Computed values

amorphous InGaZnO4 of low density (5.24 g/cm³), In atom (neighbours O at 2.05, 2.11, 2.14, 2.16 and 2.48 Å; nearest metal Ga at 3.05 Å; 6.65 Å from the defect) at an O vacancy holding one H (charge 0; as H on metal; the missing O was bonded to 1 In, 1 Ga and 1 Zn; nearest metals Zn at 1.9 Å, In at 2.3 Å, Ga at 3.2 Å, In at 3.7 Å and In at 3.8 Å)
functional: LAK on r2SCAN geometries
remark: a learned potential made the glass; it may ionize in a larger cell; this form is never the stable one in HSE06
net s spin on the atom (in its PAW sphere): 0.017 electrons
net p spin on the atom (in its PAW sphere): 0.002 electrons
net d spin on the atom (in its PAW sphere): 0.000 electrons

In-Ga-Zn oxide (amorphous, 1:2:1 metal atomic ratio), O atom (neighbours In at 2.12 Å (which has 5 O), In at 2.14 Å (5 O), Zn at 2.14 Å (5 O), In at 2.23 Å (6 O); 3.18 Å from the defect) at an O vacancy (charge +1; the missing O was bonded to 1 In, 2 Ga and 1 Zn; nearest metals Ga at 1.8 Å, In at 1.9 Å, Ga at 2.5 Å, Zn at 2.6 Å and Ga at 3.8 Å)
functional: LAK on r2SCAN geometries
remark: a learned potential made the glass; this form is never the stable one in HSE06
net s spin on the atom (in its PAW sphere): 0.003 electrons
net p spin on the atom (in its PAW sphere): 0.051 electrons

glassy Ga2O3, Ga atom (neighbours O at 1.86, 1.87 and 1.87 Å; H at 1.53 Å; nearest metal Ga at 2.95 Å; 1.53 Å from the defect) at an O vacancy holding one H (charge 0; as H on metal; the missing O was bonded to 3 Ga; nearest metals Ga at 1.8 Å, Ga at 2.0 Å, Ga at 2.1 Å, Ga at 3.2 Å and Ga at 3.4 Å)
functional: r2SCAN meta-GGA
remark: a learned potential made the glass; this form is never the stable one in HSE06
net s spin on the atom (in its PAW sphere): 0.011 electrons
net p spin on the atom (in its PAW sphere): 0.015 electrons
net d spin on the atom (in its PAW sphere): 0.004 electrons

In-Ga-Zn oxide (amorphous, 1:3:6 metal atomic ratio), Ga atom (neighbours O at 1.83, 1.84 and 1.88 Å; nearest metal Ga at 2.78 Å; 1.69 Å from the defect) with the most spin in its sphere at an O vacancy (charge +1; the missing O was bonded to 2 Ga and 1 Zn; nearest metals Ga at 1.7 Å, Ga at 1.8 Å, Zn at 2.6 Å, Zn at 3.2 Å and Ga at 3.3 Å)
functional: r2SCAN meta-GGA
remark: a learned potential made the glass; this form is never the stable one in HSE06
net s spin on the atom (in its PAW sphere): 0.043 electrons
net p spin on the atom (in its PAW sphere): 0.081 electrons
net d spin on the atom (in its PAW sphere): 0.014 electrons

amorphous In-Zn-O with In:Zn = 1:3, O atom (neighbours Zn at 1.88 Å (which has 4 O), Zn at 2.04 Å (4 O), In at 2.24 Å (6 O), In at 2.25 Å (5 O); 2.37 Å from the defect) at interstitial H (charge 0; as H on metal; nearest metals Zn at 1.8 Å, Zn at 2.0 Å, In at 2.3 Å, In at 3.0 Å and Zn at 3.1 Å)
functional: LAK on r2SCAN geometries
remark: a learned potential made the glass; the structure isn't a minimum in HSE06; this form is never the stable one in HSE06
net s spin on the atom (in its PAW sphere): 0.004 electrons
net p spin on the atom (in its PAW sphere): 0.072 electrons

amorphous Ga-Zn oxide (Ga:Zn = 1:2), Zn atom (neighbours O at 1.91, 1.95 and 2.00 Å; nearest metal Zn at 2.77 Å; 1.84 Å from the defect) at an O vacancy (charge +1; the missing O was bonded to 4 Zn; nearest metals Zn at 1.8 Å, Zn at 2.0 Å, Zn at 2.1 Å, Ga at 2.9 Å and Zn at 3.0 Å)
functional: HSE06 on r2SCAN geometries
remark: a learned potential made the glass; this form is never the stable one in HSE06
net s spin on the atom (in its PAW sphere): 0.033 electrons
net p spin on the atom (in its PAW sphere): 0.042 electrons
net d spin on the atom (in its PAW sphere): 0.010 electrons

amorphous Ga-Zn-O with Ga:Zn = 5:1, O atom (neighbours Ga at 1.87 Å (which has 4 O), Ga at 1.87 Å (4 O), Ga at 1.89 Å (4 O); 2.83 Å from the defect) at an O vacancy holding one H (charge 0; as H on metal; the missing O was bonded to 3 Ga; nearest metals Ga at 1.7 Å, Ga at 1.8 Å, Ga at 2.0 Å, Ga at 3.2 Å and Ga at 3.5 Å)
functional: HSE06 on r2SCAN geometries
remark: a learned potential made the glass; this form is never the stable one in HSE06
net s spin on the atom (in its PAW sphere): 0.008 electrons
net p spin on the atom (in its PAW sphere): 0.035 electrons